Calculated properties

| formula | space group | system | method | cell volume per atom [Å³/atom] |
|---|---|---|---|---|
| ScPt2Ga7 | I4/mmm | -2.4% biaxial strain in the (110) plane | DFT-r2SCAN | 17.0 |